{"compound": "cubic Li-Hf-Ir-Sn compound LiHfIrSn", "space_group": "F-43m", "method": "PET-OMAD-S (machine-learned potential)", "K0 [GPa]": 145}
{"compound": "orthorhombic Sr-Ag-Cd compound Sr2AgCd", "space_group": "Amm2", "method": "PBEsol", "K0 [GPa]": 29}
{"compound": "hexagonal Zr-Cu-Al compound ZrCuAl", "space_group": "P63/mmc", "method": "MACE-MPA-0 (machine-learned potential)", "K0 [GPa]": 105}
{"compound": "tetragonal In2Al2SbAs3", "space_group": "P-4m2", "method": "PET-OMat-S (machine-learned potential)", "K0 [GPa]": 53}
{"compound": "cubic Mg-Zr-Ir-Ga compound MgZrIrGa", "space_group": "F-43m", "method": "PET-OMAD-S (machine-learned potential)", "K0 [GPa]": 138}
{"compound": "Ti2NiAg", "space_group": "P4mm", "method": "PBEsol", "K0 [GPa]": 144}
{"compound": "rhombohedral Ta-Mo compound Ta5Mo2", "space_group": "R-3m", "method": "PBEsol", "K0 [GPa]": 226}
{"compound": "trigonal Ga3Al3Te2SeS3", "space_group": "P31m", "method": "MACE-MPA-0+D3(BJ) (machine-learned potential)", "K0 [GPa]": 20}